First-principles data

* Sc2Si3 (Fdd2): DFT (r2SCAN) shear modulus 55.2 GPa, E 142 GPa, Poisson's ratio 0.28, mass density 3.50 g/cm3, B 108 GPa, elastic anisotropy (universal index) 0.14
* SrBi5O9 (P1): r²SCAN+rVV10 shear modulus 23.1 GPa, E 60.9 GPa, Poisson's ratio 0.32, mass density 8.33 g/cm3, B 52.4 GPa, elastic anisotropy (universal index) 0.66
* HfZrCS (P-3m1): DFT (r2SCAN) shear modulus 126 GPa, E 306 GPa, Poisson's ratio 0.21, mass density 8.58 g/cm3, B 178 GPa, elastic anisotropy (universal index) 0.08
* Mg2RhPd (Fm-3m): DFT (r2SCAN) shear modulus 62.1 GPa, E 159 GPa, Poisson's ratio 0.28, mass density 7.10 g/cm3, B 118 GPa, elastic anisotropy (universal index) 0.18
* SrYPd2P2 (P-3m1): DFT (r2SCAN) shear modulus 44.5 GPa, E 116 GPa, Poisson's ratio 0.30, mass density 6.13 g/cm3, B 94.0 GPa, elastic anisotropy (universal index) 0.30
* Li3VO4·6H2O (R3): DFT (r2SCAN) shear modulus 14.4 GPa, E 38.9 GPa, Poisson's ratio 0.35, mass density 1.76 g/cm3, B 43.3 GPa, elastic anisotropy (universal index) 0.42
* K2ZrO3 (Pnma): DFT (r2SCAN) shear modulus 25.0 GPa, E 64.4 GPa, Poisson's ratio 0.29, mass density 3.38 g/cm3, B 48.8 GPa, elastic anisotropy (universal index) 1.2; vs observed: density = 3.3 g/cm³ (single crystal, X-ray density, X-ray diffraction)
* RuRh2In4 (I4/mmm): DFT (r2SCAN) shear modulus 64.8 GPa, E 169 GPa, Poisson's ratio 0.31, mass density 9.88 g/cm3, B 145 GPa, elastic anisotropy (universal index) 0.47
* InTa7O19 (P-6c2): DFT (r2SCAN) shear modulus 46.8 GPa, E 131 GPa, Poisson's ratio 0.39, mass density 8.43 g/cm3, B 206 GPa, elastic anisotropy (universal index) 3.7
* Fe2Pd6Ag (C2/m): DFT (r2SCAN) shear modulus 51.9 GPa, E 141 GPa, Poisson's ratio 0.36, mass density 10.8 g/cm3, B 166 GPa, elastic anisotropy (universal index) 1.5
* TaFeB2 (Pnma): DFT (r2SCAN) shear modulus 198 GPa, E 478 GPa, Poisson's ratio 0.21, mass density 11.1 g/cm3, B 274 GPa, elastic anisotropy (universal index) 0.09
* SrSO3 (P2_1/m): DFT (r2SCAN) shear modulus 36.1 GPa, E 91.3 GPa, Poisson's ratio 0.26, mass density 3.94 g/cm3, B 61.7 GPa, elastic anisotropy (universal index) 0.54; vs observed: SrSO3 (orthorhombic): density = 3.9 g/cm³